DFT results

Task: estimate the DFT (r2SCAN) result for BaIrPdO6 (barium iridium palladium oxide) in P312, no. 149.
Answer: unit-cell edge length a 5.228 Å and unit cell dimension c 5.767 Å

Task: estimate the DFT (r2SCAN) result for P substituting for N (site 2 of 3) in Nb3CN2 in P-6m2 (1 in 16).
Answer: unit-cell edge length a 3.006 Å, unit cell dimension c 17.32 Å, avg. dopant–NN distance (6 neighbors) 2.363 Å and volumetric strain based on volume per atom 2.079 %

Task: estimate the DFT-PBEsol result for Pb on the Pt site (next to 11 Fe and 1 Mn) in intermetallic MnFe8Pt3 in P2/m, no. 10 (1/6 substitution) (remark: not the ground state).
Answer: unit-cell edge length a 5.185 Å, unit-cell parameter b 3.784 Å, unit cell dimension c 8.203 Å, avg. dopant–NN distance (12 neighbors) 2.675 Å and volumetric strain based on volume per atom 1.836 %

Q: What does DFT (r2SCAN) give for Sr on the Cs site in intermetallic CsRbAu2 in Fm-3m, no. 225 (1/8 substitution)?
A: The unit-cell edge length a is 8.324 Å, the avg. dopant–NN distance (8 neighbors) is 3.194 Å and the volumetric strain based on volume per atom is -2.284 %.

Task: estimate the DFT (r2SCAN) result for Ni substituting for Pt (8-fold site) in YPt3As in I4mm (1 in 15).
Answer: unit-cell edge length a 4.013 Å, unit cell dimension c 11.21 Å, avg. dopant–NN distance (8 neighbors) 2.659 Å and volumetric strain based on volume per atom -1.118 %

Task: estimate the DFT (r2SCAN) result for intermetallic Ti2Pt in I4/mmm, no. 139.
Answer: unit-cell edge length a 3.145 Å and unit cell dimension c 9.619 Å

Q: What does hybrid DFT (HSE06) give for N on the O site (site 3 of 3) in beta-Li3PO4 (1/16 substitution)?
A: The unit-cell edge length a is 6.080 Å, the unit-cell parameter b is 5.219 Å, the unit cell dimension c is 4.900 Å, the mean separation between the doped site and its nearest neighbour (NN) is 1.619 Å and the volumetric strain based on volume per atom is 1.083 %.

Task: estimate the DFT (r2SCAN) result for RuCoNi6Si8 (ruthenium cobalt nickel silicide) in Pm, no. 6.
Answer: unit-cell edge length a 5.854 Å, unit-cell parameter b 3.111 Å and unit cell dimension c 10.60 Å

Q: What does DFT (r2SCAN) give for intermetallic La2CoIn in Cmcm, no. 63?
A: The unit-cell edge length a is 3.865 Å, the unit-cell parameter b is 15.68 Å, the unit cell dimension c is 7.185 Å, the crystallographic density Dx is 6.889 g cm⁻³, the average nearest-neighbour interatomic distance is 2.667 Å and the mean interatomic distance between lanthanum and its 2 nearest neighbouring atoms is 2.664 Å.

Q: What does DFT (r2SCAN) give for a Re substitutional in Ag (1/27 substitution)?
A: The unit-cell edge length a is 4.099 Å, the avg. dopant–NN distance (12 neighbors) is 2.884 Å and the volumetric strain based on volume per atom is -0.268 %.

Task: estimate the DFT (r2SCAN) result for Ce on the Ti site (6-fold site) in ε-TiO (dopant: Ce, 11.1%).
Answer: unit-cell edge length a 5.089 Å, unit cell dimension c 2.978 Å, avg. dopant–NN distance (6 neighbors) 2.304 Å and volumetric strain based on volume per atom 8.511 %

Task: estimate the DFT (r2SCAN) result for Sc on the Ta site in M-YTaO4 (1/4 substitution).
Answer: unit-cell edge length a 7.019 Å, unit-cell parameter b 10.95 Å, unit cell dimension c 5.128 Å, avg. dopant–NN distance (4 neighbors) 2.059 Å and volumetric strain based on volume per atom 0.852 %